Simulation summary

Task: estimate the r²SCAN result for tetragonal BaAgAlSn2 (space group I-4m2).
Answer: enthalpy of formation -0.39 eV/atom

Task: estimate the r²SCAN result for tetragonal TiCoAl2 (space group P4/mmm).
Answer: enthalpy of formation -0.47 eV/atom

Task: estimate the r²SCAN+rVV10 result for orthorhombic TlBiHgTe3 (space group Cmcm).
Answer: enthalpy of formation -0.26 eV/atom

Task: estimate the r²SCAN result for hexagonal CsKAuH3 (space group P6_3/mmc).
Answer: enthalpy of formation -0.27 eV/atom

Q: What does r²SCAN+rVV10 give for monoclinic TlCuAsSe3 (space group P2_1/m)?
A: The enthalpy of formation is -0.21 eV/atom.

Task: estimate the r²SCAN+rVV10 result for monoclinic K2Pu2HfTe6 (space group C2/m).
Answer: enthalpy of formation -1.29 eV/atom

Task: estimate the r²SCAN result for hexagonal LaMnNi3Al (space group P-6m2).
Answer: enthalpy of formation -0.37 eV/atom

Task: estimate the r²SCAN+U result for monoclinic Ca2BiCrO6 (space group P2_1/m).
Answer: enthalpy of formation -2.32 eV/atom